First-principles data

HSE06 run on m-hafnia, complex of an O-site vacancy and a Nb-for-Hf substitution (V_O–Nb_Hf), charge -1, spin 1, on the O site with 4 Hf at a mean 2.20 Å, about C1 symmetry, nucleus: O with 3 Hf at 2.14 to 2.17 Å and 1 Nb at 2.24 Å, 2.24 Å from the atom with the most spin (remark: the sign means little, as η is near 1) finished: ¹⁷O quadrupolar coupling constant C_Q = 0.60 MHz, quadrupolar asymmetry parameter η_Q = 0.97